Simulation summary

Bi5Sb3Se12 in Pm, No. 6 by MACE-MPA-0+D3(BJ) (machine-learned potential) → volume 28 Å³ per atom
SnV2PbO6 in Fm-3m, No. 225 by r²SCAN+rVV10 → net moment 0.2 μB per atom
CoFe6Mn in P4/mmm, No. 123, P4/mmm ordered phase, 0% dissimilar pairs by revPBE → net moment 2.1 μB per atom
Ni2Co4Hf3Si6 in C2/m, No. 12 by PET-OMat-S (machine-learned potential) → shear modulus (Hill average) 85.10 GPa, Young's modulus (Hill average) 220.6 GPa, energy relative to the F222 order -1.477 meV/atom, Poisson's ratio (Hill average) 0.296, longitudinal speed of sound in a polycrystal 5.801 km/s, transverse speed of sound in a polycrystal 3.123 km/s
NbLa3O7 in Cmcm, No. 63 by GGA-PBE → energy of formation -3.3 eV per atom
HfZr2In in Fm-3m by WC → density of states within about 0.2 eV of the Fermi level 1.440 states/eV per atom, mean Fermi velocity 2.310 10⁵ m/s
TiBaO3 in P4mm, No. 99, constrained to the PbTiO3 lattice by GGA-PBE → lowest optical phonon at the zone centre (negative if imaginary) 152.1 cm⁻¹, mean electronic relative permittivity 5.250, long-wavelength refractive index (mean over directions) 2.291 [measured: unstrained TiBaO3 (P4mm): electronic permittivity 5.8 (square of refractive index), refractive index 2.4 (average)]
MnS in P6_3/mmc, No. 194, pressurized to 9 GPa by DFT-LDA → density of states at the Fermi level 0.460 states/eV per atom, largest spin moment on one atom 2.447 μB [measured: MnS (α, Fm-3m) at ambient pressure: ordered moment 5 μB (for Mn, low temperature, neutron diffraction)]
LiRuN in P63mc, +2.4% biaxial strain in the (0001) plane, other dimensions held by SevenNet-0 (machine-learned potential) → lowest optical phonon at the zone centre (negative if imaginary) 27.48 cm⁻¹
GeSSe, sheet, biaxial strain ε∥ = -1% by MACE-MPA-0 (machine-learned potential) → energy relative to the unstrained cell 2.252 meV/atom, mean in-plane stress, positive in tension -1.049 N/m
Ba2SbI in P3m1 by PBEsol+D3(BJ) → calculated band gap 1.3 eV
AgLiClBr in P4/mmm, No. 123, (100)-plane biaxial strain: +2.4% by MACE-MPA-0 (machine-learned potential) → lowest optical phonon at the zone centre (negative if imaginary) -182.8 cm⁻¹
Fe2CaSrO4 in I4/mmm, No. 139 by PBE+U → density of states within about 0.2 eV of the Fermi level 0.051 states/eV per atom, spin polarisation near the Fermi level 53.96 %, largest spin moment on one atom 3.779 μB
Ti2N2O in Cmc2_1, No. 36, +1.5% biaxial strain parallel to (010), zero out-of-plane strain by GLLB-SC (remark: doubtful: the k-points may have missed a band edge, or a crossing of bands) → mean electron mass 1.10 electron masses
Ba4Ti3O10 in Cmce, -0.75% uniaxial strain along [010] by rigid-ion Morse (force field) (remark: doubtful) → energy relative to the unstrained cell 0.492 meV/atom, uniaxial stress, positive in tension -1.556 GPa
α-quartz SiO2 in P3221 by GW (G0W0 from PBE) → calculated band gap 8.9 eV [measured: band gap 9.0 eV (quartz, approximate)]
Sn4Pt3PdTi4 in P-43m, No. 215 by GGA-PBEsol → lowest optical phonon at the zone centre (negative if imaginary) 85.40 cm⁻¹, birefringence (extraordinary less ordinary index) 0.000
Fe5ZnO8 in F-43m, +1.2% uniaxial strain along [110] by GGA-PBE → volume 11 Å³ per atom
Al3GaMg2O8 in C2/m, No. 12 by DFT-LDA → mean electron mass 0.33 electron masses
CuF2, sheet, +1.2% biaxial strain in its plane by PET-OMat-S (machine-learned potential) → energy relative to the unstrained cell 1.049 meV/atom, mean in-plane stress, positive in tension 0.436 N/m
Mo2Ti in Fmmm, No. 69, uniaxial strain ∥ [010]: -2% by GGA-PBEsol → density of states within about 0.2 eV of the Fermi level 1.064 states/eV per atom, mean Fermi velocity 4.537 10⁵ m/s
NbKO3 in R-3, No. 148 by HSE06@PBE → calculated smallest direct gap 6.094 eV
ordered AlAs0.5Sb0.5 in R3m, No. 160, uniaxial strain ∥ [11-20]: -2% by r²SCAN (remark: without LO-TO splitting) → top optical phonon 364 cm⁻¹
NiAg in P4/mmm, No. 123, uniaxial [001] strain of +2.4%, laterally clamped by r²SCAN → net moment 0.2 μB per atom